Calculated properties

crystal; space group; case; experiment; theory; remark; result
Nb2CN; Pmmn; (010) surface, 6.6 Å film; -; PBE; doubtful; density of states within about 0.2 eV of the Fermi level 0.472 states/eV per atom
yttrium hypocarbide electride; -; (11-20) surface plane, 7.2 Å film; -; PBE; -; "mean distance to the nearest neighbour 2.291 Å; distance between the film's outermost nuclei 5.372 Å; shortest distance between two atoms 2.284 Å"
NbMoS2Se2; P-6m2; Vac_{S} (q = 0) defect, 24-atom cell, from the pure elements; -; MACE-MPA-0 (machine-learned potential); doubtful: it includes the strain energy of another functional's geometry; formation energy 2.45 eV
TiTaCo2Si2; Pmn21; (100) surface plane, 7.3 Å film; -; PET-OMat-S (machine-learned potential); -; surface energy 2.68 J/m2
ordered HgS0.5Se0.5; P3m1; Sb_{Hg} defect (next to 1 S and 3 Se), 1 in 16; -; r2SCAN; -; calculated gap between filled and empty levels 0.000 eV
ordered PbS0.5Se0.5; R-3m; (11-20) surface plane, 8.6 Å film; -; HSE06; -; ionization potential 5.11 eV
Sn3SSe5; -; sheet; -; r2SCAN; doubtful; electron affinity 5.18 eV
HfZr2S6; P-3m1; (0001) surface plane, 8.7 Å film; -; r2SCAN; -; ionization potential 5.69 eV
TaNbP2O10; P4mm; Vac_{O} (q = 0) defect (site 3 of 4), 28-atom cell, from the pure elements; -; r2SCAN; -; formation energy 7.18 eV
TiNb2Al9; C2/m; (100) surface plane, 13.6 Å film; -; r²SCAN+rVV10; -; work function 4.39 eV
1T-TiSe2; P-3m1; -; a = 3.53, c = 6 Å (CdI2 type), density 5.26 g/cm³ (hexagonal); PBE+D3(BJ); -; "lattice constant a 3.482 Å; lattice constant c 5.846 Å; density 5.569 g/cm³; mean distance to the nearest neighbour 2.541 Å; mean spacing of the layers 5.846 Å"
ThTi2O6; C2/m; (010) surface, 7.6 Å film; -; PBEsol; -; calculated smallest direct gap 3.105 eV
ordered Sc0.6In0.4N; Immm; -; -; PBEsol; -; "lattice constant a 3.224 Å; lattice constant b 4.544 Å; lattice constant c 15.97 Å; density 6.169 g/cm³; mean distance to the nearest neighbour 2.242 Å; mean distance from In to its 6 nearest neighbours 2.301 Å"
CuPt-ordered GaP0.5As0.5; R3m; Si_{Ga} defect (next to 1 As and 3 P), 25% Si; -; LDA; doubtful; "net spin moment of the cell 0.000 μB; largest spin moment on one atom 0.000 μB"
Hf2ZrS6; P-3m1; As_{S} defect (site 1 of 3), 1 in 24; -; r²SCAN+D3(BJ); -; "lattice constant a 3.642 Å; lattice constant c 17.56 Å; mean distance from the doped site to its 3 nearest neighbours 2.695 Å; change in volume per atom -0.295 %"
HgSbSe3; -; 2D form; -; PBEsol+D3; -; ionization potential 5.45 eV
ordered Mg0.2Hg0.8S; R3m; -; -; PBE; -; lowest optical phonon at the zone centre (negative if imaginary) 20.06 cm⁻¹
BeTiB; P-6m2; -; -; PBE; -; density of states within about 0.4 eV of the Fermi level 0.432 states/eV per atom
Cd3ZnSSe3; R3m; Vac_{Cd} (q = 0) defect, 32-atom cell; -; r²SCAN+D3(BJ)-ATM; doubtful: the moment doesn't fit the electron count, so bands are partly filled on this k-mesh; "net spin moment of the cell 0.889 μB; largest spin moment on one atom 0.175 μB"
ordered MoS0.5Se1.5; P2/m; -; -; HSE06@PBE; -; calculated band gap 1.24 eV
Ge5Si; P3m1; -; -; PBE0; -; "calculated widest gap near the Fermi level 1.771 eV; calculated gap between filled and empty levels 1.771 eV"
CoAl2; -; (001)-oriented film, about 8 Å thick, with Ga for the outermost Al; -; r2SCAN; -; work function 4.26 eV
ordered Sc0.5Al0.5N; C2/m; -; -; GW (G0W0@PBE); -; calculated band gap 1.98 eV
AgGaBr4; C2/m; sheet, 2 layers; -; PBE+D3(BJ); -; ionization potential 6.01 eV
H8AsPF2; Cm; -; -; PBE+D3(BJ); -; volume 24.1 Å³/atom
ordered Sb2Se1.5Te1.5; P-1; Sn_{Sb} defect (next to 2 Se and 4 Te), 1 in 12; -; PBE+D3(BJ); -; "lattice constant a 4.153 Å; lattice constant b 7.111 Å; lattice constant c 10.14 Å; mean distance from the doped site to its 6 nearest neighbours 3.011 Å; change in volume per atom -0.712 %"
ordered Ge0.3Si0.7; Cm; Vac_{Si} (q = 0) defect (site 1 of 7), 30-atom cell; -; PBE; -; "mean outward shift of the defect site's first shell of neighbours -0.242 Å; largest shift of a host atom 0.402 Å"
ScAuGe; P63mc; -; -; rev-vdW-DF2; doubtful: the average over energy may be far from the value at the Fermi level itself, and can even change the other way; density of states within about 0.4 eV of the Fermi level 0.403 states/eV per atom
rock-salt scandium monophosphide; -; -; a = 5.309 Å (NaCl type, 298 K), density 3.365 g/cm³ (NaCl type, powder, x-ray density); PBE; -; "lattice constant a 5.309 Å; density 3.370 g/cm³; mean distance to the nearest neighbour 2.655 Å; shortest distance between two atoms 2.655 Å"
ordered Sn0.5Si0.5O2; Cmmm; (010) surface plane, 12.9 Å film; -; r²SCAN+D3(BJ); -; electron affinity 5.56 eV
LaCu2Sn2; P4/nmm; (100) surface, 6.8 Å film; -; PET-OMAD-S (machine-learned potential); -; surface energy 0.89 J/m2
GeS; -; Sb substituting for S in a sheet, 25% Sb; -; MS2; doubtful; work function 4.46 eV